First-principles data

C18H10S4 (P-1, No. 2) | r2SCAN+D3(BJ) | volume 11.8 Å³ per atom
Ag7Al2 (P-3m1) | r2SCAN meta-GGA | volume 16.8 Å³ per atom
Zr8NiPdGa2 (P422, No. 89) | HSE06 hybrid DFT | volume 19.8 Å³ per atom
Ca2CrSbO6 (C2/m), spins parallel | r2SCAN meta-GGA | volume 11.6 Å³ per atom
Pt2In (P63/mmc, No. 194), under an applied pressure of 5 GPa | r2SCAN meta-GGA | volume 16.5 Å³ per atom
Pt3Nb2S8 (P-3m1) | PET-MAD-S 1.6+D3(BJ) (machine-learned potential) | volume 23.6 Å³ per atom
C3H5NTe2 (P-1), at 4 GPa | MACE-MPA-0+D3(BJ) (machine-learned potential) | volume 11.4 Å³ per atom
Ir2Co8NiPt (C2) | DFT (PBEsol) | volume 11.5 Å³ per atom
WV2C (Cmcm), +3% uniaxial strain along [100] | r2SCAN meta-GGA | volume 11.4 Å³ per atom
Ti5VAlC3 (R3m, No. 160), uniaxial strain ε = +1% along [0001] | DFT (PBEsol) | volume 12.7 Å³ per atom
Pb3SnS4 (Pmn21, No. 31) | r2SCAN meta-GGA | volume 26.6 Å³ per atom
Pd4Ag (R-3m, No. 166), uniaxial strain ε = +1% along [11-20] | r2SCAN meta-GGA | volume 15.4 Å³ per atom